Calculated properties

When Pt$_{2}$La$_{2}$O$_{7}$ (Fd$\bar{3}$m) is calculated with r²SCAN shifted to the HSE06 gap + spin-orbit coupling, the RI (long-wavelength limit) is 2.41, the high-frequency dielectric constant ε$_{∞}$ is 5.83, the refractive index at 589 nm is 2.54, the absorption threshold for vertical transitions at α = 1 μm⁻¹ is 3.00 eV, the computed excess of the optical onset over the energy gap is 0.57 eV and the absorption threshold for vertical transitions at α = 10 μm⁻¹ is 3.91 eV.
We ran r²SCAN+rVV10 shifted to the HSE06 gap on InRb$_{2}$Cs$_{3}$Cl$_{6}$ (C2/m) and found that its RI (long-wavelength limit) is 1.67, its high-frequency dielectric constant ε$_{∞}$ is 2.78, its refractive index at 589 nm is 1.70, its optical birefringence (λ → ∞) is 0.003, its birefringence Δn at 589 nm is 0.002 and its Abbe no. is 27.
In experiments on SrP2O6 (amorphous), the refractive index is 1.5614 (at 546 nm, metaphosphate glass). We ran r²SCAN shifted to the HSE06 gap on strontium metaphosphate (P2$_{1}$) and found that its RI (long-wavelength limit) is 1.57, its high-frequency dielectric constant ε$_{∞}$ is 2.47, its refractive index at 589 nm is 1.58, its optical birefringence (λ → ∞) is 0.010, its birefringence Δn at 589 nm is 0.010 and its Abbe no. is 82.
When BiSAt (P2$_{1}$/m) is calculated with r²SCAN shifted to the HSE06 gap + spin-orbit coupling, the RI (long-wavelength limit) is 3.55, the high-frequency dielectric constant ε$_{∞}$ is 12.6, the refractive index at 589 nm is 3.55, the optical birefringence (λ → ∞) is 0.732, the birefringence Δn at 589 nm is 0.141 and the absorption threshold for vertical transitions at α = 1 μm⁻¹ is 0.80 eV.
We ran r²SCAN shifted to the HSE06 gap on MoBi$_{14}$O$_{24}$ (P1) and found that its RI (long-wavelength limit) is 2.28, its high-frequency dielectric constant ε$_{∞}$ is 5.18, its refractive index at 589 nm is 2.37, its optical birefringence (λ → ∞) is 0.013, its birefringence Δn at 589 nm is 0.015 and its Abbe no. is 18.
When AuAsO$_{4}$ (I$\bar{4}$) is calculated with r²SCAN shifted to the HSE06 gap, the RI (long-wavelength limit) is 2.09, the high-frequency dielectric constant ε$_{∞}$ is 4.36, the refractive index at 589 nm is 2.17, the optical birefringence (λ → ∞) is 0.360, the birefringence Δn at 589 nm is 0.414 and the Abbe no. is 17.
When V$_{3}$SnO$_{8}$ (P1) is calculated with r²SCAN+U shifted to the HSE06 gap, the RI (long-wavelength limit) is 2.54, the high-frequency dielectric constant ε$_{∞}$ is 6.43, the refractive index at 589 nm is 2.88, the optical birefringence (λ → ∞) is 0.251, the birefringence Δn at 589 nm is 0.458 and the absorption threshold for vertical transitions at α = 1 μm⁻¹ is 2.38 eV.
We ran r²SCAN shifted to the HSE06 gap on PaAlSr$_{2}$O$_{6}$ (P2$_{1}$/c) and found that its RI (long-wavelength limit) is 1.91, its high-frequency dielectric constant ε$_{∞}$ is 3.64, its refractive index at 589 nm is 1.94, its optical birefringence (λ → ∞) is 0.012, its birefringence Δn at 589 nm is 0.013 and its Abbe no. is 48.
We ran r²SCAN+rVV10 shifted to the HSE06 gap on silver isocyanate (P2$_{1}$/m) and found that its RI (long-wavelength limit) is 1.89, its high-frequency dielectric constant ε$_{∞}$ is 3.57, its refractive index at 589 nm is 1.93, its optical birefringence (λ → ∞) is 0.449, its birefringence Δn at 589 nm is 0.473 and its Abbe no. is 34.
We ran r²SCAN shifted to the HSE06 gap + spin-orbit coupling on Al$_{3}$TlK$_{2}$F$_{12}$ (R$\bar{3}$m) and found that its RI (long-wavelength limit) is 1.47, its high-frequency dielectric constant ε$_{∞}$ is 2.15, its refractive index at 589 nm is 1.48, its optical birefringence (λ → ∞) is 0.004, its birefringence Δn at 589 nm is 0.004 and its Abbe no. is 54.
In the lab, Rb2Cr2O7 (phase not stated) shows a refractive index of 1.824 (at 589 nm, greatest principal value). We ran r²SCAN shifted to the HSE06 gap on rubidium dichromate (P$\bar{1}$) and found that its RI (long-wavelength limit) is 1.87, its high-frequency dielectric constant ε$_{∞}$ is 3.49, its refractive index at 589 nm is 1.93, its optical birefringence (λ → ∞) is 0.117, its birefringence Δn at 589 nm is 0.128 and its Abbe no. is 19.
We ran r²SCAN+rVV10 shifted to the HSE06 gap on Bi$_{2}$Ba$_{4}$O (P2$_{1}$/m) and found that its RI (long-wavelength limit) is 3.05, its high-frequency dielectric constant ε$_{∞}$ is 9.32, its refractive index at 589 nm is 3.98, its optical birefringence (λ → ∞) is 0.105, its birefringence Δn at 589 nm is 0.631 and its absorption threshold for vertical transitions at α = 1 μm⁻¹ is 1.23 eV.